{"formula": "structurally distorted (100)-oriented cubic TaN with a bare surface", "case": "surface N atom (bonded to 4 Ta, and to Ga of the adsorbate; 0.2 Å above the adsorbate-free surface's top heavy atom) beside intact adsorbed GaEt3, adsorbed at an areal density of 0.65/nm²", "xc": "r2SCAN+rVV10", "remark": "the thin slab distorts; the surface is metastable, as it has a lower form", "shortest bond length N-Ta [Å]": 2.16, "longest bond length N-Ta [Å]": 2.23, "bond length N-Ga (to the adsorbate) [Å]": 2.01}